Calculated properties

Al2Rh4O9 (P-3c1, No. 165) by DFT-HSE06 => net moment 0.00 μB per atom
MgPd2Ga (Fm-3m, No. 225) by DFT-r2SCAN => net moment 0.00 μB per atom
TlNbO3 (P1, No. 1) by DFT-r2SCAN => net moment 0.00 μB per atom
Ca2NdAg2 (P4/mbm, No. 127) by DFT-r2SCAN (remark: 4f moments left out) => net moment 0.00 μB per atom
Ta3O6N (Cm, No. 8) by DFT-HSE06 => net moment 0.00 μB per atom
Al2SbTe (P-3m1) by r²SCAN+rVV10 => net moment 0.00 μB per atom
KAlTe2 (I4/mcm) by r²SCAN+rVV10 => net moment 0.00 μB per atom
CrVO4-type TiSiO4 by DFT-HSE06 => net moment 0.00 μB per atom
Ag24Si7BO32 (R3) by DFT-r2SCAN (remark: the magnetic order is undecided) => net moment 0.12 μB per atom
LiNi16Si24Te8 (P3m1, No. 156) by DFT-r2SCAN => net moment 0.00 μB per atom
V13S24 (C2/m, No. 12) by DFT-r2SCAN => net moment 0.46 μB per atom
LaTaO4 (Pbcm, No. 57) by DFT-r2SCAN => net moment 0.00 μB per atom
ScPa3N4 (P4/nmm, No. 129) by DFT-r2SCAN => net moment 0.00 μB per atom
LiGdGe30Te24Se8 (P1, No. 1) by r²SCAN+rVV10 (remark: the magnetic order is undecided) => net moment 0.11 μB per atom
NaYAg2 (P4/nmm, No. 129) by r²SCAN+rVV10 => net moment 0.00 μB per atom
TaW2Co2NiB3 (Amm2, No. 38) by DFT-r2SCAN => net moment 0.00 μB per atom
HfNi14Al (P4/mmm, No. 123) by DFT-r2SCAN => net moment 0.42 μB per atom
BeTiN2 (Pnma, No. 62) by DFT-r2SCAN => net moment 0.00 μB per atom
Cs3Ca2F7 (I4/mmm, No. 139) by r²SCAN+rVV10 => net moment 0.00 μB per atom
AgAlF6 (R-3, No. 148) by DFT-r2SCAN => net moment 0.25 μB per atom
CoNiSn3 (Pnma, No. 62) by DFT-r2SCAN => net moment 0.00 μB per atom
Cu12AsSe3S2 (P-1) by DFT-PBEsol => net moment 0.00 μB per atom
Li6Mg2Cd3ZnTe6Br6 (Pm) by DFT-r2SCAN => net moment 0.00 μB per atom
Ca3PdN (Pm-3m, No. 221) by DFT-r2SCAN => net moment 0.00 μB per atom
Ba2AgBiO6 (Fm-3m, No. 225) by DFT-r2SCAN => net moment 0.00 μB per atom
NiThS2 (P2_1/c, No. 14) by r²SCANh => net moment 0.00 μB per atom
RbY7Te20 (C222_1, No. 20) by r²SCAN+rVV10 => net moment 0.00 μB per atom
MgZn3As4 (P21) by r²SCAN+rVV10 => net moment 0.00 μB per atom
Ca2Nd2Mn2O9 (P321, No. 150) by DFT-HSE06 (remark: 4f moments left out; the magnetic order is undecided) => net moment 0.13 μB per atom
MgAl2O4 (P4122) by r²SCAN+U => net moment 0.00 μB per atom
CaPuO4 (C2/m, No. 12) by DFT-HSE06 (remark: the magnetic order is undecided) => net moment 0.33 μB per atom
K2W2O7 (P2_1/c, No. 14) by r²SCANh => net moment 0.00 μB per atom